Computed values

Q: What does r2SCAN give for an ordered alloy with arsenic at a site fraction x = 1/32 on the silicon sublattice of Si (Fd-3m) (cell formula Si31As, SG I-43m, charge 0) (remark: good to about 1 Å³)?
A: The volume change per As atom relative to the pure host is 0.0 Å^3.